1. TaMoS₃Te [P3m1], point defect Vac(Ta)[0], cell size N_atoms = 24: r2SCAN+D3(BJ) average DOS within approximately ±0.4 eV of the Fermi level 0.358 states/eV per atom
2. MgYAg [P31m]: PBEsol average DOS within approximately ±0.4 eV of the Fermi level 0.852 states/eV per atom
3. Ge₂SiC [R3m], point defect Ga(Si), 1-in-7 replacement: LDA average DOS within approximately ±0.4 eV of the Fermi level 0.167 states/eV per atom
4. L10 PdAu [P4/mmm]: PBEsol (remark: doubtful) average DOS within approximately ±0.4 eV of the Fermi level 0.694 states/eV per atom
5. Hf3Ni2Si3 [Cmcm], Ge substituting for Si (next to 2 Ni), 16.7% Ge: PBE average DOS within approximately ±0.4 eV of the Fermi level 0.471 states/eV per atom
6. Hf₂Ti₂NbN₅ [Cm], point defect Vac(Ti)[0] (site 2 of 2), cell size N_atoms = 30: PBE average DOS within approximately ±0.4 eV of the Fermi level 0.327 states/eV per atom
7. Co₂CuAg [P6̄m2]: AM05 average DOS within approximately ±0.4 eV of the Fermi level 1.133 states/eV per atom, spin polarisation near the Fermi level -69.92 %, highest spin moment of any atom 1.719 Bohr magnetons
8. Ta₆AlSiC₄ [P6̄m2], point defect Alᵢ[0], cell size N_atoms = 48: r2SCAN+rVV10 average DOS within approximately ±0.4 eV of the Fermi level 0.364 states/eV per atom
9. Ru₅Pt₃ [Pmm2], point defect Au(Pt) (site 3 of 3), 16.7% Au substitution: PBE average DOS within approximately ±0.4 eV of the Fermi level 1.171 states/eV per atom
10. TiVSi₄ [P2₁/m], point defect Mo(V), 1-in-4 replacement: r2SCAN average DOS within approximately ±0.4 eV of the Fermi level 0.442 states/eV per atom
11. niobium metal (Nb): rSCAN (remark: doubtful) average DOS within approximately ±0.4 eV of the Fermi level 1.357 states/eV per atom
12. Au₂PTe₃I₂ [Pm]: LDA average DOS within approximately ±0.4 eV of the Fermi level 0.349 states/eV per atom
13. Ti3Mo3Co7 [R3m], Fe substituting for Co (next to 6 Co), 14.3% Fe: r2SCAN average DOS within approximately ±0.4 eV of the Fermi level 1.019 states/eV per atom, spin polarisation near the Fermi level -15.80 %, total spin moment ms of the cell 9.997 Bohr magnetons, highest spin moment of any atom 2.724 Bohr magnetons
14. Ni4GeSi3 [R3]: rSCAN average DOS within approximately ±0.4 eV of the Fermi level 0.352 states/eV per atom
15. FeSi-type PtAl, point defect Ga(Al), 12.5% Ga substitution: rev-vdW-DF2 average DOS within approximately ±0.4 eV of the Fermi level 0.180 states/eV per atom
16. AgCuAl₂ [P2/m], point defect Ge(Al) (next to 2 Ag, 6 Al and 4 Cu), (001) biaxial strain ε∥ = +2.4% (ordered-cell indexing), 6.25% Ge: PBE average DOS within approximately ±0.4 eV of the Fermi level 0.336 states/eV per atom
17. VFe2Sn [Fm-3m], Sb substituting for Sn, 12.5% Sb: PBEsol (remark: not the ground state) average DOS within approximately ±0.4 eV of the Fermi level 1.052 states/eV per atom, spin polarisation near the Fermi level 26.52 %, total spin moment ms of the cell 7.965 Bohr magnetons, highest spin moment of any atom 1.218 Bohr magnetons
18. Si₃C [P3m1], point defect Hᵢ[0], cell size N_atoms = 36: PBEsol average DOS within approximately ±0.4 eV of the Fermi level 0.198 states/eV per atom
19. PdIrCo₆ [Pmm2]: PBE average DOS within approximately ±0.4 eV of the Fermi level 1.045 states/eV per atom, spin polarisation near the Fermi level -38.64 %, highest spin moment of any atom 1.737 Bohr magnetons
20. InB₃P₂Sb₂ [Pm], point defect Se(Sb) (3-fold site), 12.5% Se substitution: PBEsol average DOS within approximately ±0.4 eV of the Fermi level 0.253 states/eV per atom
21. ordered Ni₂Ge₀.₅Si₀.₅ [Pmn2₁], point defect Al(Si), 1-in-4 replacement: AM05 average DOS within approximately ±0.4 eV of the Fermi level 0.446 states/eV per atom
22. NbSeTe [P-6m2], Bi substituting for Se (site 1 of 2), 1 in 12: PBE (remark: doubtful: the average over energy may be far from the value at the Fermi level itself, and can even change the other way) average DOS within approximately ±0.4 eV of the Fermi level 0.808 states/eV per atom
23. CuAl₃ [C2/m]: r2SCAN average DOS within approximately ±0.4 eV of the Fermi level 0.323 states/eV per atom
24. TiTaNb₂N₄ [P3m1], point defect Vac(N)[0] (next to 3 Ta and 3 Ti), (0001)-oriented, in-plane biaxial strain of +1.5%, supercell size 32 atoms: PBEsol average DOS within approximately ±0.4 eV of the Fermi level 0.363 states/eV per atom